Calculated properties

compound & symmetry & case & expt. & theory & E$_f$ [eV atom⁻¹] \\
\hline
ScAuMgO$_3$ & R$\bar{3}$m & - & - & r²SCAN & -2.60 \\
Zn$_4$Ca$_4$As$_2$Te$_3$Se$_2$ & P$\bar{3}$m1 & - & - & r2SCAN+rVV10 & -1.19 \\
zinc metagermanate (ZnGeO$_3$) & Pnma & - & - & r2SCANh & -1.70 \\
ZrSn2S6 & P-31m & - & - & r2SCAN+rVV10 & -0.87 \\
Ga$_3$PSe$_3$ & Cmc2$_1$ & - & - & r2SCAN+rVV10 & -0.62 \\
Zn$_7$CuLi$_{24}$P$_4$ & P3m1 & - & - & r²SCAN & -0.39 \\
Ga$_{13}$Co$_3$K$_2$ & Pmma & - & - & PBEsol & -0.23 \\
CaK$_4$F$_6$ & R$\bar{3}$c & - & - & r²SCAN & -3.26 \\
tungsten(VI) oxide (WO$_3$) & P6mm & - & WO3 (monoclinic, P21/c): formation enthalpy = -842.7 kJ/mol (298 K) & r²SCAN & -2.29 \\
niobium(V) oxide (Nb$_2$O$_5$) & I$\bar{4}$ & - & Nb2O5 (phase not stated): formation enthalpy = -1900 kJ/mol (298 K) & HSE06 & -2.75 \\
Zr$_4$GaP$_2$Te$_4$ & P2/m & - & - & r²SCAN & -1.13 \\
BiNiSe & Pmn21 & - & - & r2SCAN+rVV10 & -0.27 \\
rubidium ferrate (Rb$_2$FeO$_4$) & Pnma & - & - & r2SCAN+U & -1.40 \\
Ca2Mg7NiTe9 & R3m & - & - & r2SCAN+rVV10 & -1.11 \\
CuCo$_2$O$_4$H & P2$_1$/m & no spin & - & r2SCAN+U & -1.13 \\
GaScCaO$_4$ & Pnma & - & - & r²SCAN & -3.05 \\